{"compound": "Ge vacancy close to the interface of a Si0.5Ge0.5 epilayer pseudomorphically strained to Si(001)", "system": "3.5 Å deep in Si0.5Ge0.5 from interface 1, site coordinated by 2 Ge and 2 Si", "method": "HISS", "remark": "one site in one model; shallow levels aren't counted; a nearby site is lower; a lower state of another sort isn't counted", "stable charge with the Fermi level at the VBM of Si0.5Ge0.5 [e]": 0.00, "stable charge with the Fermi level at the CBM of Si0.5Ge0.5 [e]": -2}